At the HSE06+D3 level, C3H5NTe2 (P-1, triclinic) shows a calculated min. direct gap of 2.877 eV.
According to PBE0, ordered AgAlS1.5Te0.5 (C2, monoclinic) (uniaxial strain ∥ [001]: -0.8%) has a calculated min. direct gap of 3.309 eV.